[r2SCAN+rVV10] clean (110)-oriented RuAl surface, Cl atom (bonded to Al and 2 Ru of the surface) of reacted HCl (split into Cl (on Al and Ru) and H (on Ru)), adsorbate coverage of 1.00 per nm² (remark: other products may be lower): Cl(adsorbate)-Al(surface) bond distance = 2.42 Å, min. Cl-Ru bond length (to surface) = 2.48 Å, Cl-Ru bond length to surface (max) = 2.50 Å, z − z(top heavy atom of the adsorbate-free surface) = 1.9 Å